[PET-MAD-S 1.6 (machine-learned potential)] tetragonal ordered Ca2Zn0.5Cd0.5 (P4/nmm): c44 = 20.02 GPa, Poisson's ratio (Hill) = 0.222, aggregate compressional wave velocity V_P = 4.002 km/s, polycrystalline shear wave velocity = 2.393 km/s, θ_D from the mean sound velocity = 249.2 K